DFT results

| Crystal | Symmetry | Case | Functional | Remark | Result |
|---|---|---|---|---|---|
| GaSbSe2Te | R3m, #160 | - | PBE+D3(BJ) | doubtful: the cell is unstable against strain in DFT | single-crystal elastic constant C11 70.26 GPa; single-crystal elastic constant C12 44.85 GPa; single-crystal elastic constant C13 26.96 GPa; single-crystal elastic constant C33 43.10 GPa; single-crystal elastic constant C44 -2.06 GPa |
| NaAgCl2 | R3m | - | PET-OMat-S+D3(BJ) (machine-learned potential) | - | single-crystal elastic constant C11 32.65 GPa; single-crystal elastic constant C12 29.74 GPa; single-crystal elastic constant C13 21.20 GPa; single-crystal elastic constant C33 25.58 GPa; single-crystal elastic constant C44 0.79 GPa |
| TiCoCuNi | P4mm, #99 | - | PET-OMat-S (machine-learned potential) | - | single-crystal elastic constant C11 169.5 GPa; single-crystal elastic constant C12 205.4 GPa; single-crystal elastic constant C13 110.3 GPa; single-crystal elastic constant C33 265.3 GPa; single-crystal elastic constant C44 75.58 GPa |
| GaSn2 | Fm-3m | on the lattice of AgSn2 | GGA-PBE | - | single-crystal elastic constant C11 61.30 GPa; single-crystal elastic constant C12 48.17 GPa; single-crystal elastic constant C44 -6.54 GPa |
| fcc Sb | Fm-3m | - | MACE-MPA-0 (machine-learned potential) | - | single-crystal elastic constant C11 56.57 GPa; single-crystal elastic constant C12 71.78 GPa; single-crystal elastic constant C44 17.67 GPa |
| SrTiO3 | R3m, #160 | lattice fixed to that of BaTiO3 | PET-OMAD-S (machine-learned potential) | - | single-crystal elastic constant C11 197.8 GPa; single-crystal elastic constant C12 50.43 GPa; single-crystal elastic constant C13 18.93 GPa; single-crystal elastic constant C33 150.1 GPa; single-crystal elastic constant C44 2.11 GPa |
| SnWS5 | I4mm | - | PET-MAD-S 1.6 (machine-learned potential) | - | single-crystal elastic constant C11 2.26 GPa; single-crystal elastic constant C12 76.91 GPa; single-crystal elastic constant C13 3.21 GPa; single-crystal elastic constant C33 10.79 GPa; single-crystal elastic constant C44 -9.27 GPa |
| Ni2PBr | R3m, #160 | - | SevenNet-l3i5 (machine-learned potential) | doubtful: it relaxed to a cell whose proportions differ from the given one's by over 8% | single-crystal elastic constant C11 59.28 GPa; single-crystal elastic constant C12 130.3 GPa; single-crystal elastic constant C13 74.03 GPa; single-crystal elastic constant C33 100.2 GPa; single-crystal elastic constant C44 -94.04 GPa |
| MnRuPt4Al2 | R-3m, #166 | - | PET-OMat-S (machine-learned potential) | - | single-crystal elastic constant C11 247.4 GPa; single-crystal elastic constant C12 200.7 GPa; single-crystal elastic constant C13 129.1 GPa; single-crystal elastic constant C33 193.5 GPa; single-crystal elastic constant C44 14.71 GPa |
| Ni2VSb | Fm-3m, #225 | - | PET-OMat-S (machine-learned potential) | doubtful: the cell is unstable against strain in DFT | single-crystal elastic constant C11 126.0 GPa; single-crystal elastic constant C12 151.2 GPa; single-crystal elastic constant C44 60.59 GPa |
| Ba3SiSe | P3m1, #156 | - | GGA-PBE | doubtful: the cell is unstable against strain in DFT | single-crystal elastic constant C11 25.99 GPa; single-crystal elastic constant C12 29.93 GPa; single-crystal elastic constant C13 7.41 GPa; single-crystal elastic constant C33 18.62 GPa; single-crystal elastic constant C44 -21.61 GPa |
| face-centered cubic Ti | - | - | PET-OMAD-S (machine-learned potential) | - | single-crystal elastic constant C11 87.36 GPa; single-crystal elastic constant C12 103.5 GPa; single-crystal elastic constant C44 50.32 GPa |